Simulation summary

## Mg-substituted polar orthorhombic HfO2 with Mg on 6.25% of cation sites and 3.12% of the O sites vacant to compensate it, (111) layer under equibiaxial strain of 0%, one Hf30Mg2O62 special quasi-random cell, domain-wall-free switching with interchange of spacer and polar sublayers
DFT (PBEsol) results
remark: not checked against measurements
total energy change on polarization reversal with the dopant configuration frozen: 37.4 meV per formula unit
switched charge density along c divided by two (P_s): 46.6 μC/cm2

## layer-doped Pca21 HfO2 (Y cation fraction 6.25%, adjacent cation planes parallel to the ab plane filled in succession, charge compensated by vacancies on 1.56% of the O sublattice), zero stress, Hf30Y2O63 supercell, homogeneous switching with the polar and spacer layers exchanging roles
r2SCAN+rVV10 results
remark: not checked against measurements
total energy change on polarization reversal with the dopant configuration frozen: 11.3 meV per formula unit
switched charge density along c divided by two (P_s): 49.4 μC/cm2

## polar orthorhombic (Pca21) HfO2 with uncompensated vacancies on 3.12% of the O sites, (001) film at +2% biaxial strain, Hf32O62 cell, uniform polarization reversal through the tetragonal structure
DFT (PBEsol) results
remark: not checked against measurements; the tetragonal structure is no minimum here, so the path may pass by others
total energy change on polarization reversal with the dopant configuration frozen: 0.0 meV per formula unit
switched charge density along c divided by two (P_s): 49.4 μC/cm2

## HfO2:(Al,P) in the polar Pca2₁ phase, on 3.12% and 3.12% of cation sites respectively, mechanically free, single SQS configuration Hf30AlPO64, uniform polarization flip, spacer layers turn polar and polar layers turn into spacers
r2SCAN+rVV10 results
remark: not checked against measurements; a more distorted form of the stress-free polar phase is lower
total energy change on polarization reversal with the dopant configuration frozen: -13.6 meV per formula unit
switched charge density along c divided by two (P_s): 44.5 μC/cm2

## ZrO2:(La,Cl) in the polar Pca2₁ phase, 3.12% cation-site La and 1.56% anion-site Cl, mechanically free, single SQS configuration Zr31LaO63Cl, uniform polarization flip, spacer layers turn polar and polar layers turn into spacers
DFT (PBEsol) results
remark: not checked against measurements
total energy change on polarization reversal with the dopant configuration frozen: 28.6 meV per formula unit
switched charge density along c divided by two (P_s): 49.3 μC/cm2

## HfO2:(La,Ta) in the polar Pca2₁ phase, on 6.25% and 6.25% of cation sites respectively, Hf28La2Ta2O64 SQS (one configuration), (001) film strained biaxially by +2%, collective polarization reversal, o-t-o path
DFT (r2SCAN) results
remark: not checked against measurements; the tetragonal structure is no minimum here, so the path may pass by others
total energy change on polarization reversal with the dopant configuration frozen: -6.6 meV per formula unit
switched charge density along c divided by two (P_s): 39.0 μC/cm2

## Hf0.5Zr0.5O2:Ce (Pca2₁, Ce on 12.5% of cation sites), uniform cation-plane-crossing switching path through Pbcm (oxygen crosses), (001) film, ε_biax = -2%, one quasirandom Hf14Zr14Ce4O64 cell
DFT (LDA) results
remark: not checked against measurements
total energy change on polarization reversal with the dopant configuration frozen: 0.1 meV per formula unit
switched charge density along c divided by two (P_s): 72.7 μC/cm2

## HfO2:(Si,Ce) in the polar Pca2₁ phase, on 3.12% and 3.12% of cation sites respectively, mechanically free, single SQS configuration Hf30SiCeO64, uniform polarization flip, spacer layers turn polar and polar layers turn into spacers
r2SCAN+rVV10 results
remark: not checked against measurements
total energy change on polarization reversal with the dopant configuration frozen: 1.1 meV per formula unit
switched charge density along c divided by two (P_s): 47.9 μC/cm2